Simulation summary

GGA-PBEsol gives wurtzite GaN alloyed with Sc at 4.17% of the cation sites (σ = 0, Ga₄₆Sc₂N₄₈ SQS (one configuration), homogeneous P reversal, wurtzite → h-BN-like → inverted wurtzite) (remark: not checked against measurements) a ΔEsw (switching barrier) of 428.9 meV per formula unit and a total energy change on polarization reversal with the dopant configuration frozen of 0.0 meV per formula unit.

PBEsol ΔSCF on r2SCAN+rVV10 geometries gives a C atom (in C8H24N4Ta; bonded to 3 H and N; one of 8 alike) of reacted Ta(NMe2)5 (split into C8H24N4Ta (on Mo) and C2H6N (on Mo)) on adsorbate-free Mo(110) (surface concentration Γ = 0.89 nm⁻²) (remark: its lab check passed, but had no case like this; other products may be lower; the hole is probably overscreened in this small cell; a charge-transfer final state, so the main line may lie higher) a C 1s core-electron binding energy (CEBE) from EF on a scale anchored to one measured line of 286.03 eV.

transition-state theory on HSE06-D3(BJ)//r2SCAN+rVV10 with a ωB97M-V cluster correction predicts that the reaction GeCl2(g) + H* → GeHCl2* (insertion in a surface bond) at a surface Ge atom next to Ge on H-covered Si(001)-2×1 (2.36 nm² cell) (remark: not checked against measurements) has a log10(r/s⁻¹) per free site from the gas at 1 Torr and 400 °C of -4.4, a log10(r/s⁻¹) per free site from the gas at 1 Torr and 600 °C of -3.0, a log10(r/s⁻¹) per free site from the gas at 1 Torr and 800 °C of -2.1, a log10(r/s⁻¹) per free site from the gas at 1 Torr and 1000 °C of -1.5, a decadic logarithm of the unimolecular rate constant (s⁻¹) for reaction of the adsorbed complex at 400 °C of 3.0 and a decadic logarithm of the unimolecular rate constant (s⁻¹) for reaction of the adsorbed complex at 600 °C of 5.2.

scalar-relativistic r2SCAN predicts that the Be + Sn system (two neutral atoms in free space) (lowest-lying electronic state obtained) has a highest occupied molecular orbital (HOMO) energy at r = 0.4 Å of -6.56 eV, a highest occupied molecular orbital (HOMO) energy at r = 0.45 Å of -6.72 eV, a highest occupied molecular orbital (HOMO) energy at r = 0.5 Å of -6.89 eV, a highest occupied molecular orbital (HOMO) energy at r = 0.6 Å of -5.64 eV, a highest occupied molecular orbital (HOMO) energy at r = 0.7 Å of -5.48 eV and a highest occupied molecular orbital (HOMO) energy at r = 0.8 Å of -5.50 eV.

optB88-vdW on rev-vdW-DF2 geometries gives an ordered monolayer of the phosphonic acid C12H27O3P (R-PO(OH)2 → RPO3H* + ½ H2, R = dodecyl) on bare Rh(111) substrate (remark: this kind of calculation missed its lab check) a coverage Γ of lowest E per molecule (tested at 3.22, 4.02 and 4.6) of 4.02 molecules/nm².

HSE06 on r2SCAN+rVV10 geometries predicts that a free-standing (110) film of 8 cation layers cut from tetragonal (P42/nmc) HfO2 (indexed on a 3.6 × 3.6 × 5.2 Å cell, with 2 H2O taken up on each face per 26 Å² cell) (remark: the same calculation in r2SCAN+rVV10 missed its lab check; it may have no barrier to the lower form; only metastable) has an E_surf (mean of both faces, relative to the crystal and free H2O at 0 K) of -0.14 J/m2 and an adsorption energy per H₂O relative to the bare film (negative if favorable) of -1.506 eV.

r2SCAN on r2SCAN+rVV10 geometries gives an N atom (bonded to 2 H and N, and to Al of the surface) of intact adsorbed N2H4 on amorphous Al₂O₃ bearing 7.2 OH groups per square nanometer (surface concentration Γ = 0.90 nm⁻²) (remark: one small patch, and a learned potential made the glass; the surface is metastable, as it has a lower form) a Bader charge on N in the ground state of -0.92 e, a final-state Bader charge of N, including the core-hole charge of -1.03 e and a core-hole-induced increase in the adsorbate's Bader electron count (overestimates CT) of 0.12.

HSE06 ΔSCF on r2SCAN geometries predicts that a Ga atom (with a share of the trapped electrons; neighbours O at 1.86, 1.88 and 1.95 Å; nearest metal Zn at 2.34 Å; 2.62 Å from the defect) at interstitial H (charge -1; as a hydroxyl; nearest metals Zn at 2.3 Å, Zn at 2.4 Å, Ga at 2.5 Å, Ga at 2.6 Å and In at 2.6 Å) in amorphous In-Ga-Zn-O (In:Ga:Zn = 3:1:1) (remark: not checked against measurements; a learned potential made the glass; it may ionize in a larger cell; metals trap two of the electrons, and in HSE06 such forms are almost never as stable as charge +1; without the cell's charged background, about 0.2 eV higher per unit of positive charge) has a ΔEB(Ga 2p) with respect to the pristine-film Ga average of -0.75 eV.

rev-vdW-DF2 gives bismuth adatom on free-standing monolayer hexagonal BN (remark: the conduction band edge is a weakly bound state; such values missed their lab check) a (+/0) donor level below the conduction band of 4.27 eV and a (0/-) acceptor level below the conduction band of 0.40 eV.

LC-ωPBE-D3(BJ)/SMD//B3LYP-D4 predicts that the aqueous cleavage of the Si-H bond of Si(OSiH3)(SiH3)(OH)-H (a cluster model of silicon with oxygen) by HF (1 M etchant, 3 more waters treated explicitly, associative channel) (remark: this method missed its lab check) has a ΔGRC relative to isolated reactants (T = 25 °C) of 19.7 kJ/mol, a free energy of activation from the separated reactants to the first transition state at 25 °C (Si–F bond formation with 3 hydrogen transfers) of 57.1 kJ/mol, a Gibbs energy of the addition intermediate at 25 °C measured from the isolated reactants of 21.8 kJ/mol, a Gibbs free energy of TS2 (Si–H cleavage and 3 H transfers) relative to the separated reactants at 25 °C of 74.2 kJ/mol and a Gibbs energy ΔG of the post-reactive complex relative to the reactants at infinite separation (25 °C) of -81.6 kJ/mol.

HSE predicts that Li on Mg's site next to a vacancy of Mg in MgO (space group Fm-3m) (in its lowest form at each charge) (remark: the supercell may bias an open shell's anisotropy; not checked against measurements) has a lowest (most negative or least positive) strain derivative of the formation energy among defect orientations, (001) biaxial tension, q = 0 of -101 meV/%, a (dE_f/dε_∥)_max over orientations, (001) biaxial strain, tension positive, q = 0 of 6 meV/%, a lowest slope of formation energy vs. tensile strain among defect orientations, uniaxial stress along [110], charge 0 of -48 meV/% and a highest slope of formation energy vs. tensile strain among defect orientations, uniaxial stress along [110], charge 0 of 46 meV/%.

CCSD(T)//ωB97X-D3(BJ) gives the gas-phase abstraction SiH2Cl2 + CF3 → SiHCl2 + CHF3 an enthalpy change of the reaction at 298 K of -60.6 kJ/mol.

r2SCAN+rVV10 gives polar orthorhombic (Pca21) Hf₀.₅Zr₀.₅O₂ with La on 6.25% of the cation sites and compensating vacancies on 1.56% of the O sites (biaxially strained (-3%) (001) film, single Hf₁₅Zr₁₅La₂O₆₃ SQS, coherent polarization reversal, O-crossing path through Pbcm (cation planes traversed)) a transition-state cell volume normalized per cation site of 32.75 Å³ and a computed electronic band gap (at the transition state) of 3.86 eV.

scalar-relativistic r2SCAN predicts that the Cr + Au system (two neutral atoms in free space) (lowest-lying electronic state obtained) has an energy spacing of the two most stable electronic configurations identified at an interatomic distance of 1.3 Å of 0.31 eV and an energy spacing of the two most stable electronic configurations identified at an interatomic distance of 1.4 Å of 0.64 eV.

r2SCAN on HSE06 geometries gives Li on In's site in bixbyite In2O3 (space group Ia-3) (charge -1, spin 1/2, on the In site with 6 O at a mean 2.19 Å, about C1 symmetry, nucleus: O with 1 Li at 2.09 Å and 3 In at 2.15 to 2.18 Å, 2.92 Å from the atom with the most spin) (remark: this charge is never the stable one) a ¹⁷O quadrupole coupling constant of 2.72 MHz and a spin density integrated over the atom's Voronoi cell of 0.057 electrons.

HISS predicts that an N dangling bond (backed by three Al) near the interface of Al2O3 on Al0.25Ga0.75N(0001) (1.1 Å into the Al0.25Ga0.75N from interface 2, the N face, (000-1), of Al0.25Ga0.75N against Al2O3, total charge 0, reaction: N• + H2 → N-H + H) (remark: one path at one site in one model; the start was held apart, and is no minimum; the H2 is bound to the site; the released atom ends up bonded, not free; not checked against measurements) has a reaction energy of -0.75 eV.

r2SCAN+rVV10 gives a bilayer of MoSSe (Se-Mo-S from the bottom) on MoSSe (S-Mo-Se from the bottom) in AbA BcB stacking (sites lettered from the bottom, anions in capitals, in an applied vertical field D/ε0, positive upward, atoms held fixed) (remark: not checked against measurements) an out-of-plane electronic polarizability per unit area divided by ε_0 (slope of potential step vs. field) of 10.66 angstrom.

transition-state theory on r2SCAN+rVV10 predicts that tetrakis(tert-butoxo)hafnium adsorbed on a full inhibitor layer of butylphosphonic acid (bound by BuPO3H2 + OH* → PC4H10O3* + H2O; 3.4 per nm²), less one molecule per cell, on amorphous SiO2 with 4.1 OH per nm² (1.45 nm² cell) (remark: not checked against measurements; one patch of a glass that a learned potential made; the slab has a lower form; with estimated vibrations) has a log10 of the molecular desorption rate constant in s⁻¹ at 150 °C of 12.1.

PBE0-D3(BJ)//ωB97X-D3(BJ) predicts that the gas-phase EI fragmentation MoF₃Cl₃ + e⁻ → [MoF₂Cl₃]⁺ + F + 2e⁻ (remark: not checked against measurements) has a thermodynamic energy threshold E_thr at 0 K of 12.27 eV.

r2SCAN+rVV10 gives the reaction Si-O + HCl → Si-Cl + H-O of one molecule with one Si-O bond in organosilicate glass (SiCOH) with one methyl group to three Si (modelled as Si30C10O55H30) (at one 1.63 Å bond picked as typical, with the attacked Si bonded to 3 O and 1 C, and the leaving O to 2 Si at an angle of 144° to the bond) (remark: the glass is a bond-switching model; the highest of 2 saddles) a ZPE correction to the TS energy (relative to the gas-phase molecule and the empty glass) of 0.11 eV.

r²SCAN predicts that chromium at the silicon position in 4H-SiC (charge-state-specific ground-state geometry) (remark: not checked against measurements) has a (0/-) acceptor level above the valence band of 2.23 eV, a dε(0/-1)/dP, referenced to the VBM of 11 meV/GPa and a pressure coefficient of the (0/-1) transition level relative to the conduction band, as depth below the CBM of -9 meV/GPa. In the lab, SiC (4H, P63mc) shows a defect level below the conduction band of 0.18 eV (for Cr, acceptor, cubic site, DLTS and radiotracer).

r2SCAN-D4/SMD//B3LYP-D4 predicts that the aqueous cleavage of the Si-H bond of Si(OH)F2-H by water (3 further explicit waters, in pure water, associative path) (remark: this method missed its lab check) has a ΔGRC relative to isolated reactants (T = 25 °C) of 9.2 kJ/mol, a free energy of the Si–O bond-forming transition state TS1 relative to the isolated reactants at 25 °C of 21.0 kJ/mol, a Gibbs energy of the addition intermediate at 25 °C measured from the isolated reactants of 15.7 kJ/mol, a Gibbs free energy of TS2 (Si–H cleavage and 3 H transfers) relative to the separated reactants at 25 °C of 52.9 kJ/mol and a Gibbs energy ΔG of the post-reactive complex relative to the reactants at infinite separation (25 °C) of -88.9 kJ/mol.

ωB97M-V//ωB97X-D3(BJ) gives the dissociative attachment of a free electron to RuF₂Cl (gas phase, products RuF₂⁻ and Cl) (remark: not checked against measurements) a thermodynamic energy threshold E_thr at 0 K of 0.41 eV.

r2SCAN-D4//ωB97X-D3(BJ) gives dissociative ionization of gaseous InH(OH)₂ by electron impact to give InH(OH) + OH⁺ + 2 e⁻ (remark: not checked against measurements) a thermodynamic energy threshold E_thr at 0 K of 16.58 eV.